Simulation summary

When an O atom (bonded to 1 In, 1 Ga and 1 Zn; 3.63 Å from the defect) at an O vacancy (charge 0; the missing O was bonded to 2 In and 2 Zn; nearest metals In at 1.4 Å, Zn at 1.8 Å, In at 2.4 Å, Zn at 2.8 Å and In at 3.8 Å) in InGaZnO4 with an amorphous structure is calculated with DFT (r2SCAN) (remark: such values missed their lab check; a learned potential made the glass), the quadrupole coupling C_Q of ¹⁷O is 4.85 MHz and the field-gradient asymmetry η is 0.78.